Simulation summary

Compound	System	Method	Remark	Penetration barrier through the adlayer, relative to the gas-phase molecule [eV]
MoCl5 on Si-terminated Mo3Si(110) with 7.4 Cl atoms per nm² preadsorbed	1.35 nm² cell	optB88-vdW//rev-vdW-DF2	a rough estimate, and no saddle; the path's top lies elsewhere	1.48
AlH(CH3)2 adsorbate on Al/Ni-terminated NiAl(110) with a preadsorbed Me-amd density of 3.0 nm⁻²	1.64 nm² cell, Me-amd: N,N'-dimethylacetamidinate	optB88-vdW//rev-vdW-DF2	a rough estimate, and no saddle	0.12